Computed values

Task: estimate the r2SCAN+rVV10 with HSE06 band edges result for CaO₂(001) deposited on PbTi₃O₇(001).
Answer: valence band offset of CaO₂ with respect to PbTi₃O₇ -0.30 eV and conduction band offset of CaO₂ with respect to PbTi₃O₇ 1.52 eV

Task: estimate the r2SCAN+rVV10 with HSE06 band edges result for F-43m CdS(110) on P-4m2 InGaAs2(100) [zincblende (110)], fit 3 (remark: this method missed its lab check).
Answer: valence band offset of CdS with respect to InGaAs₂ -1.56 eV and conduction band offset of CdS with respect to InGaAs₂ -0.01 eV

Q: What does r2SCAN+rVV10 with HSE06 band edges give for AlGaAs₂(100) [zincblende (110)] deposited on InP(110) (remark: not checked against measurements)?
A: The valence band offset of AlGaAs₂ with respect to InP is 0.14 eV and the conduction band offset of AlGaAs₂ with respect to InP is 0.51 eV.

Q: What does r2SCAN+rVV10 with HSE06 band edges give for cubic LaAlO₃(110) deposited on Sr₃BiN(110)?
A: The valence band offset of LaAlO₃ with respect to Sr₃BiN is -4.13 eV and the conduction band offset of LaAlO₃ with respect to Sr₃BiN is 0.02 eV.

Q: What does r2SCAN+rVV10 with HSE06 band edges give for HgCdTe₂(112) [zincblende (110)] deposited on AgInTe₂(110), lattice match 3 (remark: not checked against measurements)?
A: The valence band offset of HgCdTe₂ with respect to AgInTe₂ is -0.02 eV and the conduction band offset of HgCdTe₂ with respect to AgInTe₂ is -0.39 eV.

Q: What does r2SCAN+rVV10 give for AlP(110) deposited on ZnSiAs₂(110), lattice match 2 (remark: this method missed its lab check)?
A: The valence band offset of AlP with respect to ZnSiAs₂ is -0.88 eV and the conduction band offset of AlP with respect to ZnSiAs₂ is -0.33 eV.

Task: estimate the r2SCAN+rVV10 with HSE06 band edges result for Pm-3m ScF3(110) on Pnma SnSe(100).
Answer: valence band offset of ScF₃ with respect to SnSe -7.88 eV and conduction band offset of ScF₃ with respect to SnSe -0.07 eV

Task: estimate the r2SCAN+rVV10 result for CuAlSe₂(101) deposited on ZnGeAs₂(101), lattice match 2 (remark: this method missed its lab check).
Answer: valence band offset of CuAlSe₂ with respect to ZnGeAs₂ -0.73 eV and conduction band offset of CuAlSe₂ with respect to ZnGeAs₂ 0.20 eV

Task: estimate the r2SCAN+rVV10 with HSE06 band edges result for Gd₂Sn₂O₇(110) deposited on TiPtGe(110) (remark: 4f levels left out).
Answer: valence band offset of Gd₂Sn₂O₇ with respect to TiPtGe -3.16 eV and conduction band offset of Gd₂Sn₂O₇ with respect to TiPtGe -0.11 eV

Q: What does r2SCAN+rVV10 with HSE06 band edges give for MgAs₄(100) deposited on Gd₂O₃(110) (remark: 4f levels left out)?
A: The valence band offset of MgAs₄ with respect to Gd₂O₃ is 2.62 eV and the conduction band offset of MgAs₄ with respect to Gd₂O₃ is -1.37 eV.

Task: estimate the r2SCAN+rVV10 with HSE06 band edges result for I41/amd TiO2(112) on R-3 MnTiO3(01-12).
Answer: valence band offset of TiO₂ with respect to MnTiO₃ -1.51 eV and conduction band offset of TiO₂ with respect to MnTiO₃ -1.28 eV

Task: estimate the r2SCAN+rVV10 with HSE06 band edges result for Ba₃V₂O₈(0001) deposited on GaPO₄(0001).
Answer: valence band offset of Ba₃V₂O₈ with respect to GaPO₄ 0.71 eV and conduction band offset of Ba₃V₂O₈ with respect to GaPO₄ -0.66 eV

Q: What does r2SCAN+rVV10 give for InGaP₂(112) [zincblende (110)] deposited on AlGaAs₂(100) [zincblende (110)], lattice match 3 (remark: not checked against measurements)?
A: The valence band offset of InGaP₂ with respect to AlGaAs₂ is -0.09 eV and the conduction band offset of InGaP₂ with respect to AlGaAs₂ is -0.08 eV.

Q: What does r2SCAN+rVV10 give for Si₃Ge(112) [diamond structure (110)] deposited on AlGaAs₂(112) [zincblende (110)] (remark: not checked against measurements)?
A: The valence band offset of Si₃Ge with respect to AlGaAs₂ is 0.34 eV and the conduction band offset of Si₃Ge with respect to AlGaAs₂ is -0.58 eV.

Q: What does r2SCAN+rVV10 with HSE06 band edges give for As₂Te₃(201) deposited on SrO(100)?
A: The valence band offset of As₂Te₃ with respect to SrO is 0.63 eV and the conduction band offset of As₂Te₃ with respect to SrO is -3.48 eV.

Task: estimate the r2SCAN+rVV10 with HSE06 band edges result for Ga₂AsP(100) [zincblende (110)] deposited on MgAl₂O₄(110).
Answer: valence band offset of Ga₂AsP with respect to MgAl₂O₄ 3.86 eV and conduction band offset of Ga₂AsP with respect to MgAl₂O₄ -1.65 eV

Task: estimate the r2SCAN+rVV10 with HSE06 band edges result for Au₂O₃(010) deposited on As₂Te₃(100).
Answer: valence band offset of Au₂O₃ with respect to As₂Te₃ -1.36 eV and conduction band offset of Au₂O₃ with respect to As₂Te₃ 0.47 eV

Q: What does r2SCAN+rVV10 with HSE06 band edges give for Cu₂ZnGeSe₄(101) deposited on hexagonal MoS₂(0001)?
A: The valence band offset of Cu₂ZnGeSe₄ with respect to MoS₂ is -0.07 eV and the conduction band offset of Cu₂ZnGeSe₄ with respect to MoS₂ is -0.72 eV.

Task: estimate the r2SCAN+rVV10 with HSE06 band edges result for SnO₂(100) deposited on Ag₂O(110).
Answer: valence band offset of SnO₂ with respect to Ag₂O -1.85 eV and conduction band offset of SnO₂ with respect to Ag₂O -0.03 eV

Task: estimate the r2SCAN+rVV10 with HSE06 band edges result for Ta₂O₅(100) deposited on AlInN₂(010) [wurtzite (10-10)].
Answer: valence band offset of Ta₂O₅ with respect to AlInN₂ -1.51 eV and conduction band offset of Ta₂O₅ with respect to AlInN₂ 0.66 eV

Q: What does r2SCAN+rVV10 with HSE06 band edges give for K₃OI(110) deposited on CaNb₂O₆(010)?
A: The valence band offset of K₃OI with respect to CaNb₂O₆ is 4.33 eV and the conduction band offset of K₃OI with respect to CaNb₂O₆ is 1.40 eV.

Task: estimate the r2SCAN+rVV10 with HSE06 band edges result for NiWO₄(120) deposited on FeP₂(010).
Answer: valence band offset of NiWO₄ with respect to FeP₂ -1.79 eV and conduction band offset of NiWO₄ with respect to FeP₂ 0.49 eV

Task: estimate the r2SCAN+rVV10 with HSE06 band edges result for I-42d AgInS2(101) on R3m InSe(0001).
Answer: valence band offset of AgInS₂ with respect to InSe -0.37 eV and conduction band offset of AgInS₂ with respect to InSe -0.04 eV

Q: What does r2SCAN+rVV10 with HSE06 band edges give for CdSnP₂(100) deposited on FeAs₂(101)?
A: The valence band offset of CdSnP₂ with respect to FeAs₂ is -0.04 eV and the conduction band offset of CdSnP₂ with respect to FeAs₂ is -0.17 eV.